Compound	Space group	Case	Method	Remark	Result
GeSb2Se2Te2	R-3m, #166	-	LDA	-	cell volume per atom 26.3 Å^3/atom
zinc diiodide	-	free-standing 2D crystal	PET-OMat-S (machine-learned potential)	without LO-TO splitting	highest phonon wavenumber at q = 0 (without LO–TO splitting) 203 cm⁻¹
ordered In0.6Ga0.2Al0.2N	R3m, #160	-	BLYP	doubtful: it includes the strain energy of another functional's geometry	formation enthalpy -0.32 eV atom⁻¹
MnFeNi6	P4/mmm, #123	-0.75% (001) biaxial strain	PBE	-	cell volume per atom 11.2 Å^3/atom
ordered Cd0.5Hg0.5Se0.75Te0.25	Pm, #6	-	Stillinger-Weber (force field)	-	VRH shear modulus G 22.31 GPa; isotropic Young's modulus in the Voigt–Reuss–Hill (VRH) scheme 58.20 GPa
Mg2CrPO6	Cmcm, #63	-	PBE+U	-	unit-cell parameter a 7.948 angstrom; b 12.06 angstrom; lattice constant c 5.250 angstrom
SnWO5	I4mm, #107	at 6 gigapascals	PBE	-	ΔV/V -5.439 %
D019 Ti3In	P63/mmc	-	PBEsol	-	cell volume per atom 17.4 Å^3/atom
cubic STO	-	+2% [110] uniaxial strain, lateral dimensions fixed	PET-OMat-S+D3(BJ) (machine-learned potential)	-	strain energy 4.727 meV/atom; σ (uniaxial, tension positive) 6.159 GPa
CoRuAl	F-43m, #216	-	SevenNet-0 (machine-learned potential)	without LO-TO splitting	highest phonon wavenumber at q = 0 (without LO–TO splitting) 263 cm⁻¹
Zn7S6Se	Imm2, #44	-	r2SCAN	-	CBM effective mass 0.18 m_0
PdSeS	P21/c, #14	uniaxially strained by -1% along [001]	rVV10	-	cell volume per atom 21.2 Å^3/atom